According to r2SCAN, the (21-1) surface of monoclinic OsCoSiP7 (Pc) (spin-unpolarized) (remark: may be polar) has a surface energy per unit area of 1.3 J m⁻².
According to r2SCAN, the (110) surface of orthorhombic InAgGeS4 (Pna21) has a surface energy per unit area of 0.3 J m⁻².
At the r2SCAN level, the (120) surface of Zr6GeSb (P-4) (remark: perhaps lowered by a distortion) shows a surface energy per unit area of 1.6 J m⁻².
According to r2SCAN, the (10-10) surface of C40 niobium disilicide (P6222) has a surface energy per unit area of 2.3 J m⁻².
According to r2SCAN+rVV10, the (20-25) surface of rhombohedral thallium(III) selenide (R-3m) (remark: perhaps lowered by a distortion) has a surface energy per unit area of 0.3 J m⁻².
According to r2SCAN, the (211) surface of tetragonal Mo5SiAs2 (I4/mcm) has a surface energy per unit area of 1.6 J m⁻².
At the r2SCAN level, the (210) surface of ZrRhGe (Pnma) shows a surface energy per unit area of 1.8 J m⁻².
At the r2SCAN level, the (210) surface of pyrite-type PtP2 (Pa-3) (remark: may be polar) shows a surface energy per unit area of 2.0 J m⁻².
At the r2SCAN level, the (211) surface of δ-InNi (Pm-3m) (spin-unpolarized) shows a surface energy per unit area of 1.1 J m⁻².
According to r2SCAN, the (11-20) surface of rhombohedral Ta3TiO6 (R-3) has a surface energy per unit area of 1.3 J m⁻².
According to r2SCAN+rVV10, the (111) surface of cubic ordered Sn0.5Si0.5I4 (P213) has a surface energy per unit area of 0.1 J m⁻².
According to r2SCAN, the (211) surface of cubic Cu3Ni (Pm-3m) (spin-unpolarized) has a surface energy per unit area of 2.0 J m⁻².
According to r2SCAN, the (11-23) surface of CrN2 (P63/mmc) (no spin) has a surface energy per unit area of 2.9 J m⁻².
According to r2SCAN, the (0001) surface of trigonal Ti14Na3N18 (P-31m) has a surface energy per unit area of 1.1 J m⁻².
At the r2SCAN level, the (111) surface of cubic Co23B6 (Fm-3m) shows a surface energy per unit area of 2.4 J m⁻².
According to r2SCAN, the (0001) surface of Mn2ZnC (P63/mmc) has a surface energy per unit area of 1.8 J m⁻².